DFT results

gas-phase reaction SiCl3OCH(CH2N(CH3)2)(CH3) → CH3N(CH2)CH3 + SiCl3OCHCH3 by a collision-limit estimate on CCSD(T)//PBE0-D3(BJ) with Lindemann falloff (remark: not checked against measurements) -> log10(k_max / s⁻¹) at 300 °C in 100 Pa N2, with k_max an upper bound on the rate constant -9.6
gas-phase reaction Al(N(CH3)2)2(EtCp) → Al(N(CH3)2)(EtCp) + N(CH3)2 by a collision-limit estimate on PBE0-D3(BJ) with Lindemann falloff (remark: not checked against measurements) -> log10(k_max / s⁻¹) at 300 °C in 100 Pa N2, with k_max an upper bound on the rate constant -9.8
gas-phase reaction Al(N(CH3)2)3 → Al(N(CH3)2)2 + N(CH3)2 by a collision-limit estimate on PBE0-D3(BJ) with Lindemann falloff (remark: not checked against measurements) -> log10(k_max / s⁻¹) at 300 °C in 100 Pa N2, with k_max an upper bound on the rate constant -12.6
gas-phase reaction Al(iPr-amd)Cl2 → Al(CH3CH(CH3)NC(CH3)NCHCH3)Cl2 + CH3, iPr-amd: N,N'-diisopropylacetamidinate by a collision-limit estimate on ωB97M-V//PBE0-D3(BJ) with Lindemann falloff (remark: not checked against measurements) -> log10(k_max / s⁻¹) at 300 °C in 100 Pa N2, with k_max an upper bound on the rate constant -10.5
the gas-phase reaction AlH(CH3)Cl → AlHCl + CH3 by a collision-limit estimate on ωB97M-V//PBE0-D3(BJ) with Lindemann falloff (remark: not checked against measurements) -> log10(k_max / s⁻¹) at 300 °C in 100 Pa N2, with k_max an upper bound on the rate constant -15.3
gas-phase reaction Si(CH3)3(OC(CF3)(CHC(CF3)(O))) → Si(CH3)3(OC(CF3)(CHCO)) + CF3 by a collision-limit estimate on r2SCAN-D4//PBE0-D3(BJ) with Lindemann falloff (remark: not checked against measurements) -> log10(k_max / s⁻¹) at 300 °C in 100 Pa N2, with k_max an upper bound on the rate constant -7.5
gas-phase reaction Cu(dmap)2 → Cu(CH3N(CH3)CH2CHO)(dmap) + CH3, dmap: 1-dimethylamino-2-propoxide by a collision-limit estimate on ωB97M(2)//PBE0-D3(BJ) with Lindemann falloff (remark: not checked against measurements; a species has a lower, rearranged form) -> log10(k_max / s⁻¹) at 300 °C in 100 Pa N2, with k_max an upper bound on the rate constant -2.8
gas-phase reaction Pt(CH3)2(cod) → Pt(CH3)(cod) + CH3, cod: 1,5-cyclooctadiene by a collision-limit estimate on CCSD(T)//PBE0-D3(BJ) with Lindemann falloff (remark: not checked against measurements) -> log10(k_max / s⁻¹) at 300 °C in 100 Pa N2, with k_max an upper bound on the rate constant -8.1
gas-phase reaction SiCl3CH3 → CH3 + SiCl3 by a collision-limit estimate on CCSD(T)//PBE0-D3(BJ) with Lindemann falloff (remark: not checked against measurements) -> log10(k_max / s⁻¹) at 300 °C in 100 Pa N2, with k_max an upper bound on the rate constant -17.2
gas-phase reaction Cu(hfac)2 → Cu(hfac)(CF3) + CF3C(O)CHCO, hfac: hexafluoroacetylacetonate by transition-state theory on PBE0-D3(BJ) with Lindemann falloff (remark: the same calculation in ωB97M-V missed its lab check on main-group rates; a bond opens before this saddle, over an unknown barrier) -> log10(k_max / s⁻¹) at 300 °C in 100 Pa N2, with k_max an upper bound on the rate constant -8.8
gas-phase reaction BF3 → BF2 + F by a collision-limit estimate on r2SCAN-D4//PBE0-D3(BJ) with Lindemann falloff (remark: not checked against measurements) -> log10(k_max / s⁻¹) at 300 °C in 100 Pa N2, with k_max an upper bound on the rate constant -49.3
gas-phase reaction Cu(hfac)(vtms) → Cu(hfac) + vtms, hfac: hexafluoroacetylacetonate, vtms: vinyltrimethylsilane, SiC5H12 by a collision-limit estimate on PBE0-D3(BJ) with Lindemann falloff (remark: not checked against measurements) -> log10(k_max / s⁻¹) at 300 °C in 100 Pa N2, with k_max an upper bound on the rate constant 3.1
gas-phase reaction Al(CH3CH(CH2)CH3)F2 → Al(CH3CH(CH2)CH3)F + F by a collision-limit estimate on ωB97M(2)//PBE0-D3(BJ) with Lindemann falloff (remark: not checked against measurements) -> log10(k_max / s⁻¹) at 300 °C in 100 Pa N2, with k_max an upper bound on the rate constant -42.4
gas-phase reaction CH3C(O)CHO → CH3CO + HCO by a collision-limit estimate on ωB97M-V//PBE0-D3(BJ) with Lindemann falloff (remark: not checked against measurements) -> log10(k_max / s⁻¹) at 300 °C in 100 Pa N2, with k_max an upper bound on the rate constant -9.1
the gas-phase reaction SiCl3OC(CH3)(CHC(CH3)(O)) → SiCl3OC(CH3)(CHCO) + CH3 by a collision-limit estimate on r2SCAN-D4//PBE0-D3(BJ) with Lindemann falloff (remark: not checked against measurements) -> log10(k_max / s⁻¹) at 300 °C in 100 Pa N2, with k_max an upper bound on the rate constant -11.7
gas-phase reaction Ir(acac)(cod) → Ir(CH3)(cod) + CH3C(O)CHCO, acac: acetylacetonate, cod: 1,5-cyclooctadiene by transition-state theory on ωB97M(2)//PBE0-D3(BJ) with Lindemann falloff (remark: the same calculation in ωB97M-V missed its lab check on main-group rates; the saddle lies below the separated products; a bond opens before this saddle, over an unknown barrier) -> log10(k_max / s⁻¹) at 300 °C in 100 Pa N2, with k_max an upper bound on the rate constant -7.9